DFT results

Crystal & System & Functional & Remark & Average length of the stretching bonds [Å] \\
\hline
α-cristobalite SiO₂(101) with a single-silanol density of 4.9 nm⁻² & band of the symmetric Al-C stretch of CH3 bonded to Al (mixed with the rock of CH3 bonded to Al; the higher in wavenumber of 2 such; one mode per cell) at the reacting site after the step O-SiMe3* + Al2Me6 → O-Al2Me5* + SiMe4 (earlier: SiMe3(NMe2) binds at O-H and loses NMe2 as HNMe2), cell area 1.6 nm² & DFT-PBEsol & the product may have lower forms & 1.971 \\